| Compound | Space group | Case | Theory | Remark | Result |
|---|---|---|---|---|---|
| WMoO$_{6}$ | P4/nmm, tetragonal | - | r2SCAN | - | mean atomic volume 14.1 Å3/atom |
| Al$_{2}$TaNbS$_{8}$ | C2, monoclinic | +3% biaxial strain in the (001) plane, other dimensions held | RPBE | doubtful | harmonic mean of the directional hole effective masses 1.311 m_e |
| YAgO$_{2}$ | P6$_{3}$/mmc, hexagonal | - | WC | - | calculated direct gap E$_{g}$,dir 2.748 eV |
| Ga$_{3}$InN$_{4}$ | P3m1, trigonal | - | SevenNet-0+D3(BJ) (machine-learned potential) | without LO-TO splitting | maximum zone-center phonon frequency (no LO-TO splitting) 669 cm-1 |
| SnSi5 | Imm2 | - | r2SCAN | - | harmonic mean of the directional hole effective masses 0.195 m_e |
| antiperovskite Ti$_{3}$AlC | - | - | PET-OMat-S (machine-learned potential) | - | enthalpy of formation -0.62 eV per atom |
| TiNb$_{5}$CN$_{5}$ | P3m1, trigonal | at 8 GPa | r2SCAN | - | electronic DOS in a window of about ±0.4 eV centered on the Fermi energy 0.407 states/eV per atom |
| CsKHCl | P4mm, tetragonal | -1.2% uniaxial strain along [001] | PBEsol | - | harmonic mean of the directional hole effective masses 1.044 m_e; total energy per atom referenced to zero strain 0.337 meV atom⁻¹; uniaxial tensile stress (negative in compression) -0.231 GPa |
| ScGa$_{2}$Y$_{3}$N$_{6}$ | C2/m, monoclinic | - | SevenNet-0 (machine-learned potential) | without LO-TO splitting | maximum zone-center phonon frequency (no LO-TO splitting) 585 cm-1 |
| HfZr2WI12 | R-3m | - | PET-MAD-S 1.6 (machine-learned potential) | - | lowest ω$_{opt}$(Γ) (< 0 if imaginary) -32.47 cm-1 |
| Li$_{4}$Nb$_{3}$Mn$_{3}$Te$_{2}$O$_{16}$ | Cm, monoclinic | - | PBE | not the ground state | mean atomic volume 12.6 Å3/atom |
| SnGe$_{3}$ | P6$_{3}$mc, hexagonal | -3% uniaxial strain along [0001] | r2SCAN | - | electronic DOS in a window of about ±0.2 eV centered on the Fermi energy 0.039 states/eV per atom; total energy per atom referenced to zero strain 10.17 meV atom⁻¹; uniaxial tensile stress (negative in compression) -4.100 GPa |
| TiWRu$_{2}$ | P4/mmm, tetragonal | -4.5% biaxial strain in the (001) plane, other dimensions held | r2SCAN | - | mean nearest-neighbour (NN) spacing 2.562 Å; smallest first-neighbour distance of ruthenium 2.524 Å; distance from ruthenium to the furthest atom in its first coordination sphere 3.050 Å |
| orthorhombic OsB$_{2}$ | - | at 4 GPa | PBEsol | - | electronic DOS in a window of about ±0.2 eV centered on the Fermi energy 0.202 states/eV per atom |
| Cd$_{6}$S$_{3}$Se$_{2}$Te | P31m, trigonal | +1.5% uniaxial strain along [1-100] | LDA | - | total energy per atom referenced to zero strain 0.866 meV atom⁻¹; uniaxial tensile stress (negative in compression) 0.698 GPa |
| LiCu$_{3}$O$_{2}$ | R-3m, rhombohedral | - | PBE | - | calculated direct gap E$_{g}$,dir 1.097 eV |